The (010) surface plane of HfZrNbN3 in No. 44 (4.5 Å thick layer) was studied in r2SCAN meta-GGA, where its work function equals 2.56 eV.

The point defect V_Zn^× in wurtzite zinc oxide in No. 186 (Zn-rich environment, 36 atoms per supercell) was studied in PBE+D3, where its formation energy equals 6.03 eV.

The point defect V_Al^× (site 1 of 3) in Ga4Al3As7 in No. 8 (42-atom host supercell) was studied in GGA-PBE (remark: doubtful), where its net spin moment of the cell equals 0.992 μB.

Within GGA-PBE, Ga3As2Sb in No. 44 is found to have a volume of 25.9 Å³ per atom.

Within vdW-DF-cx, the (010) surface plane of ordered Hf0.5Ti0.5O2 in No. 7 (4.7 Å thick layer) is found to have an ionization energy of 7.88 eV.

Within rev-vdW-DF2, In2SbGa6Al3P12 in C2 is found to have a density of states within about 0.4 eV of the Fermi level of 0.086 states/eV per atom.

ordered In0.5Ga0.5Se in No. 186 was studied in PBE+D3(BJ), where its calculated band gap equals 0.40 eV.

The (010) surface of Cd2ZnTe3 in Imm2 (6.7 Å film) was studied in optB88-vdW, where its calculated band gap equals 1.63 eV.

Within GGA-PBE, an ultrathin sheet of NbSeTe in No. 186 (N = 2 layers) is found to have a density of states within about 0.2 eV of the Fermi level of 1.020 states/eV per atom.

ordered Hf0.5Zr0.5N in No. 187 was studied in GGA-PBE (remark: doubtful: it includes the strain energy of another functional's geometry), where its formation energy equals -1.71 eV per atom.

Within r2SCAN meta-GGA, a (10-11) film of Ti2O (about 11 Å thick) is found to have a density of states within about 0.2 eV of the Fermi level of 0.534 states/eV per atom.

Within GGA-PBE, the point defect Y_Ta in a sheet of TaSe2 (tantalum diselenide) (with 8.33% yttrium) is found to have a density of states within about 0.4 eV of the Fermi level of 0.565 states/eV per atom.

The (11-20) surface plane of Ni2AsI in No. 187 (3.7 Å thick layer) was studied in DFT-LDA, where its work function equals 4.47 eV.

Rb2Sn2O3 in No. 166 was studied in GGA-PBEsol, where its highest zone-centre vibration of the computed cell equals 674.5 cm⁻¹.

The (0001) surface plane of α-quartz germanium dioxide (9.6 Å thick layer) was studied in HSE06@PBE, where its calculated smallest direct gap equals 5.146 eV. When bulk GeO2 (hexagonal, quartz type, P3121) is measured, the band gap is 6.6 eV.

An ultrathin sheet of 3R-molybdenum diselenide in No. 160 (N = 4 layers) was studied in r2SCAN+rVV10 (remark: doubtful), where its ionization energy equals 5.21 eV.